## PdTe2 [P-3m1, No. 164], biaxially strained by +1.6% in the (0001) plane, cell otherwise fixed
PBEsol results
remark: without LO-TO splitting
highest Γ-point phonon frequency: 176 cm-1

## AlCuAgTi [P4mm, No. 99]
SevenNet-0 (machine-learned potential) results
remark: doubtful: it relaxed to a cell whose proportions differ from the given one's by over 8%; without LO-TO splitting
highest Γ-point phonon frequency: 332 cm-1

## ScAuGe [F-43m]
PBEsol results
remark: without LO-TO splitting
highest Γ-point phonon frequency: 230 cm-1

## AlIn2N3 [I-4m2, No. 119], +1.2% uniaxial deformation along [001]
PBEsol results
remark: without LO-TO splitting
highest Γ-point phonon frequency: 648 cm-1

## B20 AlPt [P2_13, No. 198], under 5 GPa
PBEsol results
remark: without LO-TO splitting
highest Γ-point phonon frequency: 362 cm-1

## AlGaN2 [R3m, No. 160]
PBEsol results
remark: without LO-TO splitting
highest Γ-point phonon frequency: 707 cm-1

## AlGa2P2Sb [I-4m2, No. 119]
PET-OMat-S (machine-learned potential) results
remark: without LO-TO splitting
highest Γ-point phonon frequency: 400 cm-1

## CdMgS2 [P3m1]
PBEsol results
remark: without LO-TO splitting
highest Γ-point phonon frequency: 328 cm-1